Computed values

near-interface V_N, Si₃N₄ on the polar faces of GaN, interface 1 between GaN (Ga face, (0001)) and amorphous Si₃N₄, 1.2 Å into the Si₃N₄, mixed site with 1 Ga and 2 Si neighbours | DFT-r2SCAN (remark: one site in one model; one charge is only metastable; the glass itself may hold the carrier; the same calculation in HSE06 missed its lab check) | transition level above valence band of GaN (+3/+2) 0.50 eV | transition level above valence band of GaN (+3/+1) 0.25 eV | transition level above valence band of GaN (+2/+1) -0.01 eV
gas-phase reaction GaMe2(vinyl) → GaMe2 + vinyl | a collision-limit estimate on CCSD(T)//PBE0-D3(BJ) (remark: not checked against measurements) | log10 of an upper bound on the high-pressure rate constant in s⁻¹ (200 °C) -20.8 | log10 of an upper bound on the high-pressure rate constant in s⁻¹ (300 °C) -13.9 | log10 of an upper bound on the high-pressure rate constant in s⁻¹ (400 °C) -9.1